Cd2HgZnSe4 (Amm2), neutral Hg vacancy, 32-atom cell by HISS → calculated E_LUMO − E_HOMO 0.000 eV, maximum spin magnetic moment on a single atom 0.308 μ_B
Pb4SnZnTe6 (lead tin zinc telluride) (P1), neutral Pb antisite on the Te site (next to 6 Pb), supercell size: 36 atoms by DFT-HSE06 → calculated E_LUMO − E_HOMO 0.000 eV
BaV2O6 (barium metavanadate) (C2/m), N dopant on an O site (site 2 of 3), 1 out of 36 by CAM-B3LYP → calculated E_LUMO − E_HOMO 5.892 eV, net spin magnetization integrated over the cell 1 μ_B, maximum spin magnetic moment on a single atom 0.595 μ_B
Ca4ZnSn2 intermetallic (R-3m), neutral Ca vacancy defect (5-fold site), supercell size: 28 atoms by DFT-HSE06 → calculated E_LUMO − E_HOMO 0.000 eV
La2Ni2O5 (lanthanum nickel oxide) (C2/c), N dopant on an O site (4-fold site), 1 out of 20 by BEEF-vdW (remark: doubtful: the moment doesn't fit the electron count, so bands are partly filled on this k-mesh) → calculated E_LUMO − E_HOMO 0.000 eV
beta-GaS (P63/mmc), Pb substituting for Ga, 25% Pb by r2SCAN+D3(BJ) → calculated E_LUMO − E_HOMO 0.000 eV
GeSe2 (I-42d), Bi substituting for Se, 1 in 32 by DFT-PBEsol → calculated E_LUMO − E_HOMO 0.176 eV
In7N2PAs4 (Imm2) by DFT-PBEsol → calculated E_LUMO − E_HOMO 0.000 eV